Simulation summary

## amorphous InGaZnO4 (cooled at 270 K/ps), Ga atom (bonded to 4 O; 2.78 Å from the defect) at interstitial H (charge -1; as a hydroxyl; nearest metals Ga at 2.2 Å, Ga at 2.3 Å, Ga at 2.6 Å, Zn at 2.7 Å and Ga at 2.8 Å)
r²SCAN results
remark: such values missed their lab check; a learned potential made the glass; metals trap two of the electrons, and in HSE06 such forms are almost never as stable as charge +1; includes a lasting rearrangement of the glass
⁷¹Ga NMR quadrupolar coupling parameter C_Q: 27.6 MHz
electric field gradient asymmetry parameter: 0.62